Calculated properties

We ran r2SCAN+rVV10 on the (101) surface of Th-Zn-Ga compound Th2ZnGa3 (Fmmm, orthorhombic) and found that its electron work function is 3.54 eV. We ran r2SCAN+rVV10 on the (110) surface of zinc-blende BeS (F-43m, cubic) and found that its semi-local DFT electron affinity (EA) is 3.18 eV and its semilocal IP is 6.71 eV. We ran r2SCAN on CuTi6N4 (copper titanium nitride) (R-3m, rhombohedral) and found that its average volume per atom is 11.3 A^3/atom. When the Nb-Pd compound Nb5Pd2 (I4/mmm, tetragonal) is calculated with r2SCAN+rVV10, the elongation of the equilibrium crystal shape is 1, the flatness of the equilibrium crystal shape is 1.21, the surface area fraction of the dominant form on the equilibrium crystal shape is 24.3 %, the area-weighted mean surface energy from the Wulff construction is 2.48 J m⁻², the formation energy E_f of 5 nm NPs is 0.139 eV/atom and the particle sphericity from the Wulff construction is 0.95. We ran r2SCAN on the (001) surface of Y2Ge2O7 (P43212) and found that its E_surf is 1.16 J m⁻². We ran r2SCAN on the (10-10) surface of RbMo3Se3 (rubidium molybdenum selenide) (P6_3/m, hexagonal) and found that its H adsorption energy (r2SCAN) is 0.95 eV, its N adsorption energy (r2SCAN) is 1.59 eV and its difference in adsorption energies (H minus N) at the r²SCAN level is -0.64 eV. We ran r2SCAN+D4 on the (001) surface of BiSb7Te12 (C2/m) and found that its E_surf is 0.13 J m⁻². When nordenskiöldine (CaSnB2O6) (face: (1 0 4)) is calculated with a search for surface states (r2SCAN), the theoretical portion of the bandgap spanned by surface states is 1.35 eV, the theoretical extent of occupied surface states into the band gap is 0.80 eV and the theoretical extent of unoccupied surface states into the band gap is 0.55 eV. When the (20-1) surface of Ni3SiB (C2/m, monoclinic) (no spin) is calculated with r2SCAN, the E_surf is 1.92 J m⁻². We ran HSEsol on Mg7Cd8BeTe8Se8 (P1) and found that its theoretical VBM–CBM gap is 1.71 eV. We ran band alignment (HSE06, as a correction to r2SCAN+rVV10) on the (110) surface of Ca5In2Sb6 (calcium indium antimonide) (Pbam, orthorhombic) (remark: about 1.0 eV less on a face of like energy) and found that its HSE06 driving force for photocatalytic H₂ evolution at pH 7 is 1.08 eV. We ran r2SCAN on the dilute limit of H doping in Nb5C2 (niobium carbide) (C2/c, monoclinic) and found that its ΔH_sol(H on C site) is -0.06 eV, its solution energy of H on the C site at saturation is 0.55 eV and its misfit volume of substitutional hydrogen on the carbon sublattice is -2.3 Å³. When the (010) surface of Cd2SnGeN4 (Pmn21) is calculated with r2SCAN, the ionization energy is 4.84 eV. When a neutral Sn vacancy in Ba2SnTe3 (barium tin telluride) (P-3m1, trigonal) is calculated with r2SCAN+rVV10, the change in total cell magnetization due to one vacancy is 1.78 μB. We ran r2SCAN, for its lowest face on Zr4N3 (zirconium nitride) (C2/m, monoclinic) and found that its E_surf is 1.62 J m⁻² and its work function is 2.79 eV. We ran r2SCAN on the (001) surface of Ti-Rh compound Ti3Rh5 (Pbam, orthorhombic) and found that its E_surf is 2.36 J m⁻².